C15 SrRh₂, start: PBEsol
functional: G0W0 from PBEsol
lifetime of electrons at 2 eV by G0W0 from PBEsol: 6.3 fs
inelastic mean free path of electrons at 2 eV by G0W0 from PBEsol: 2.8 nm
lifetime of holes at 2 eV by G0W0 from PBEsol: 1.7 fs
inelastic mean free path of holes at 2 eV by G0W0 from PBEsol: 0.4 nm
inelastic mean free path of electrons at 5 eV by G0W0 from PBEsol: 1.0 nm

B2 OsSi, start: PBEsol
functional: G0W0 from PBEsol
lifetime of electrons at 2 eV by G0W0 from PBEsol: 10.5 fs
inelastic mean free path of electrons at 2 eV by G0W0 from PBEsol: 5.4 nm
lifetime of holes at 2 eV by G0W0 from PBEsol: 19.8 fs
inelastic mean free path of holes at 2 eV by G0W0 from PBEsol: 10.6 nm
inelastic mean free path of electrons at 5 eV by G0W0 from PBEsol: 3.6 nm

FeB-type HfSi, start: PBEsol
functional: G0W0 from PBEsol
lifetime of electrons at 2 eV by G0W0 from PBEsol: 11.8 fs
inelastic mean free path of electrons at 2 eV by G0W0 from PBEsol: 5.8 nm
lifetime of holes at 2 eV by G0W0 from PBEsol: 11.0 fs
inelastic mean free path of holes at 2 eV by G0W0 from PBEsol: 3.3 nm
inelastic mean free path of electrons at 5 eV by G0W0 from PBEsol: 0.8 nm

awaruite (FeNi₃)
functional: G0W0 from PBEsol
lifetime of electrons at 2 eV by G0W0 from PBEsol: 3.4 fs
inelastic mean free path of electrons at 2 eV by G0W0 from PBEsol: 3.3 nm
inelastic mean free path of electrons at 5 eV by G0W0 from PBEsol: 1.5 nm
lifetime of holes at 2 eV by G0W0 from PBEsol: 2.5 fs
inelastic mean free path of holes at 2 eV by G0W0 from PBEsol: 0.5 nm
ratio of majority to minority electrons' paths at 2 eV by G0W0 from PBEsol: 10.4

InTa₂Se₄ (indium tantalum selenide) (P6̄m2), start: PBEsol
functional: G0W0 from PBEsol
lifetime of electrons at 2 eV by G0W0 from PBEsol: 6.5 fs
inelastic mean free path of electrons at 2 eV by G0W0 from PBEsol: 2.7 nm
lifetime of holes at 2 eV by G0W0 from PBEsol: 4.3 fs
inelastic mean free path of holes at 2 eV by G0W0 from PBEsol: 1.25 nm
inelastic mean free path of electrons at 5 eV by G0W0 from PBEsol: 0.7 nm

Ru3Rh7 (C2/m), start: PBEsol
functional: G0W0 from PBEsol
lifetime of electrons at 2 eV by G0W0 from PBEsol: 3.5 fs
inelastic mean free path of electrons at 2 eV by G0W0 from PBEsol: 3.8 nm
lifetime of holes at 2 eV by G0W0 from PBEsol: 3.6 fs
inelastic mean free path of holes at 2 eV by G0W0 from PBEsol: 1.6 nm
inelastic mean free path of electrons at 5 eV by G0W0 from PBEsol: 2.21 nm

Y₅As₄Te (Immm), start: PBEsol
functional: G0W0 from PBEsol
lifetime of electrons at 2 eV by G0W0 from PBEsol: 8.5 fs
inelastic mean free path of electrons at 2 eV by G0W0 from PBEsol: 4.3 nm
lifetime of holes at 2 eV by G0W0 from PBEsol: 17.2 fs
inelastic mean free path of holes at 2 eV by G0W0 from PBEsol: 5.1 nm
inelastic mean free path of electrons at 5 eV by G0W0 from PBEsol: 1.2 nm

Cr23C6-type Fe23B6 (Fm-3m)
functional: G0W0 from PBEsol
lifetime of electrons at 2 eV by G0W0 from PBEsol: 3.1 fs
inelastic mean free path of electrons at 2 eV by G0W0 from PBEsol: 0.4 nm
inelastic mean free path of electrons at 5 eV by G0W0 from PBEsol: 0.4 nm
lifetime of holes at 2 eV by G0W0 from PBEsol: 3.0 fs
inelastic mean free path of holes at 2 eV by G0W0 from PBEsol: 0.2 nm
ratio of majority to minority electrons' paths at 2 eV by G0W0 from PBEsol: 11.8

Fe₂Co₂Al intermetallic (R3̄m)
functional: G0W0 from PBEsol
lifetime of electrons at 2 eV by G0W0 from PBEsol: 3.1 fs
inelastic mean free path of electrons at 2 eV by G0W0 from PBEsol: 2.2 nm
inelastic mean free path of electrons at 5 eV by G0W0 from PBEsol: 1.1 nm
lifetime of holes at 2 eV by G0W0 from PBEsol: 3.9 fs
inelastic mean free path of holes at 2 eV by G0W0 from PBEsol: 0.5 nm
ratio of majority to minority electrons' paths at 2 eV by G0W0 from PBEsol: 8.5